First-principles data

formula & symmetry & method & result \\
\hline
Cu2Pd6Ti & No. 12 & r2SCAN & optical dielectric constant (real part, 633 nm) -11; ε2 at 633 nm 28 \\
C8H16Br2CuN8O2 & P21/c & r2SCAN+rVV10 shifted to the HSE06 gap & refractive index along the b axis at 589 nm 1.68; 589 nm refractive index for polarization 26° off the c-axis 1.72; n(589 nm) at 42° from the a axis 1.78 \\
Na2CoAsO7C & No. 11 & r2SCAN+U & mean net atomic charge of Na from Bader analysis 0.90 e; mean net atomic charge of Co from Bader analysis 1.56 e; mean net atomic charge of C from Bader analysis 2.38 e; mean net atomic charge of As from Bader analysis 2.83 e; mean net atomic charge of O from Bader analysis -1.22 e \\
ScZrAg & C2/m & r2SCAN & small-sphere absorption in water over the 400–700 nm range 16 μm²/μm³; small-sphere absorption in water over the 700–1350 nm range 4.1 μm²/μm³ \\